According to r2SCAN+rVV10, Sc3Cu4Sn2 (P31m) has a density of states within about 0.4 eV of the Fermi level of 0.539 states/eV per atom.

At the HSE06 hybrid DFT level, La5YC3Se3 (Cm) shows a formation energy of -1.20 eV/atom.

According to HSE06 hybrid DFT, the (110) surface plane of ordered MgSe0.5Te0.5 (I-42d) (film 8.8 angstroms in thickness) has a mean distance to the nearest neighbour of 2.581 Å, a distance between the film's outermost nuclei of 7.056 Å and a shortest distance between two atoms of 2.492 Å.

At the DFT (PBEsol) level, SrMgPdSi2 (I-4m2) shows a bulk modulus of 82 GPa.

According to PET-OMAD-S (machine-learned potential), the point defect Sn_Si (next to 6 Pt and 3 Ti) in Ti3Pt4Si4 (C2/m) (1 of 12 replaced) has a substitution energy of 1.71 eV.

At the HSE03 level, the (101) surface plane of Hf5AlPb2 (I4/mcm) (film 4.9 angstroms in thickness) shows a calculated band gap of 0.00 eV.

According to r2SCAN meta-GGA, TiTaSb (I4/mmm) has a volume of 19.4 Å³/atom.

At the DFT-LDA level, a neutral Ga vacancy (site 5 of 6) in InGa6P2As5 (Imm2) (28-atom cell) shows a calculated widest gap near the Fermi level of 0.290 eV and a calculated gap between filled and empty levels of 0.000 eV.

According to DFT (PBEsol), the (010) surface plane of ordered CdS0.2Se0.2Te0.6 (Cm) (film 8.9 angstroms in thickness) has an electron affinity of 4.04 eV.

At the SCAN+rVV10 level, Bi substituting for In in CsCl-type RhIn (Pm-3m) (1 in 16) shows a density of states within about 0.4 eV of the Fermi level of 0.574 states/eV per atom.

According to r2SCAN+rVV10, the point defect Ta_V in VAgGa (P4/nmm) (1 of 8 replaced) has a substitution energy of 0.51 eV.

At the r2SCAN meta-GGA level, the neutral point defect V_S (site 3 of 4) in ordered Cd0.5Zn0.5S0.5Se0.5 (R3m) (48 atoms per supercell) shows a mean outward shift of the defect site's first shell of neighbours of -0.470 Å and a largest shift of a host atom of 0.710 Å.